First-principles data

When defect complex of an oxygen vacancy and an added fluorine atom near the a-HfO$_{2}$/a-SiO$_{2}$ heterointerface (5.5 Å deep in a-SiO$_{2}$, measured from interface 1) is calculated with HSE06 (remark: one site in one model; this method missed its lab check), the +1/-1 trap level above the valence band edge of amorphous HfO$_{2}$ is 4.08 eV.